First-principles data

| crystal | space group | case | experiment | method | remark | electron affinity [eV] |
|---|---|---|---|---|---|---|
| InAl₂Sb₃(010) surface | Cc | 6.7 Å thick film | - | HISS+SOC | - | 4.54 |
| Ga₄N₂PAs(010) surface | Cm | 5.3 Å thick film | - | PBEsol | - | 4.49 |
| Sr2Zn2GeSn | P-6m2 | (11-20) surface, 4.5 Å film | - | HSE12 | doubtful: this k-mesh is coarse for a metal | 2.57 |
| InBiS | C2/m | 2D sheet, 5 monolayers | - | r2SCAN+D3(BJ) | - | 3.99 |
| Sr2Ti2AsSbOF2 | I4mm | (100) surface, 4.0 Å film | - | HISS+SOC | doubtful: this k-mesh is coarse for a metal | 2.96 |
| CsAuSe₃(110) surface | C2/c | 11.0 Å thick film | - | HSE06 | - | 3.22 |
| PtNiSb₄(110) surface | P2/m | 6.3 Å thick film | - | r2SCAN+rVV10 | - | 4.58 |
| SrAuP | P63/mmc | (11-20) surface, 4.3 Å film | - | r2SCAN | - | 2.62 |
| Ga₂Al₂NP₃(112̄0) surface | P3m1 | 3.7 Å thick film | - | PBEsol+D3 | - | 3.40 |
| Pb2CdO2Cl2 | C2/m | sheet, 1 layer | - | rev-vdW-DF2 | - | 2.98 |
| Ga₃N₂P(010) surface | Cmc2₁ | 8.8 Å thick film | - | r2SCAN+D4 | - | 3.68 |
| Th₂N₂Se(112̄0) surface | P3̄m1 | 8.0 Å thick film | - | r2SCAN | - | 2.14 |
| Cr₂TeO₆(001) surface | P4₂/mnm | 18.3 Å thick film | - | HSE03 | - | 5.77 |
| TlMnSbI₆(112̄0) surface | P312 | 15.0 Å thick film | - | r2SCAN | - | 3.86 |
| Sr₂PdO₃(010) surface | Immm | 8.0 Å thick film | - | PBEsol | - | 3.28 |
| Bi₂Te₃ | Pnma | 2D sheet, 2 monolayers | Bi2Te3 (R-3m): electron affinity 5.2 eV | LDA | - | 4.50 |
| Sr₂FeNbO₆(010) surface | P2₁/c | 8.3 Å thick film | - | HSE06 | not the ground state | 3.72 |
| Mg₂Cd₃S₃Te₂(112̄0) surface | R3m | 4.3 Å thick film | - | sX-LDA | - | 3.60 |
| CsVS2 | C2/c | (001) surface, 10.3 Å film | - | r2SCAN+SOC | - | 3.51 |
| Ge2SeTe | Cm | (010) surface, 4.0 Å film | - | HSE06 | - | 3.87 |
| Ba₂NiF₆ | - | (0001) slab, roughly 9 angstroms thick, using the ordered phase's crystallographic axes | - | HISS | - | 0.41 |
| delafossite ScCuO2 | R-3m | (11-20) surface, 4.8 Å film | - | r2SCAN | - | 1.76 |
| CdZnO₂(010) surface | Cmc2₁ | 12.6 Å thick film | - | PBEsol | - | 5.50 |
| half-Heusler LiZnAs | F-43m | (110) surface, 12.5 Å film | - | HISS+SOC | - | 2.68 |